DFT results

spinel ZnSc2O4 by PET-MAD-S 1.6 (machine-learned potential) => compression modulus 163 GPa
ordered Cd0.125Hg0.5Zn0.375Te (#156) by Stillinger-Weber (force field) => compression modulus 47 GPa
Ag2Pb2Se3 (C2/m) by PET-OMat-S (machine-learned potential) => compression modulus 25 GPa
ZrAlB4 (Pmmm), 1 + 1 superlattice by DFT-PBEsol => compression modulus 226 GPa
Ca3Sn2PbTe6 (#12) by PET-OMat-S (machine-learned potential) => compression modulus 39 GPa
ordered Ca2AsBr0.5I0.5 (#166) by DFT-PBEsol => compression modulus 34 GPa
Al2TaC3 (#164) by DFT-PBEsol => compression modulus 230 GPa
Hf3NiIr2Cu3Al3 (#44) by MACE-MPA-0 (machine-learned potential) => compression modulus 169 GPa
La2Ag3Ga (Cm) by PET-OMat-S (machine-learned potential) => compression modulus 55 GPa
MnAlH6 (#148) by DFT-PBEsol => compression modulus 35 GPa
ordered Cs0.5K0.5ZnP (#164) by DFT-PBEsol => compression modulus 40 GPa
AlGaAsSb (R3m) by DFT-PBEsol => compression modulus 58 GPa
ZrWSn2Se8 (#12) by PET-MAD-S 1.6 (machine-learned potential) => compression modulus 33 GPa
Mn4AlC (I422) by DFT-PBEsol => compression modulus 270 GPa
Al4PBiSb2 (#115) by DFT-PBEsol => compression modulus 57 GPa
LaIr3Pt2 (P6/mmm) by DFT-PBEsol => compression modulus 234 GPa
CaMnCoP2 (#119) by hybrid DFT (HSE06) => compression modulus 100 GPa
CuInGa4S8 (#111) by PET-OMAD-S (machine-learned potential) => compression modulus 46 GPa
Al6N5As (#157) by SevenNet-0+D3(BJ) (machine-learned potential) => compression modulus 168 GPa
ordered TaTe1.25Se0.75 (#8) by rVV10 => compression modulus 37 GPa
Ta5NbN6 (#139) by PET-OMAD-S (machine-learned potential) => compression modulus 288 GPa
VAl2W3 (#123) by MACE-MPA-0 (machine-learned potential) => compression modulus 224 GPa
Mg6TeS5 (P31m) by PET-OMat-S (machine-learned potential) => compression modulus 50 GPa
Au4CuIn (P3m1) by DFT (r2SCAN) => compression modulus 126 GPa